compound & symmetry & case & functional & ionization potential (IP) [eV] \\
\hline
ThNiSi & I41md & (110) surface, 4.3 Å film & HSE06 & 3.25 \\
KAuCl2 & No. 12 & (100) surface plane, 16.3 Å thick layer & r2SCAN & 6.72 \\
AsP & P21/m & sheet, 3 layers & optB86b-vdW & 5.15 \\
SrAuAs & No. 109 & (110) surface plane, 7.7 Å thick layer & HSE06 & 4.07 \\